Simulation summary

compound, symmetry, system, functional, electronic density of states near the Fermi level (within about 0.4 eV) [states/eV per atom]
LaNi2P2, I4/mmm, "V_Ni^0, periodic cell with 25 atoms", rSCAN, 0.422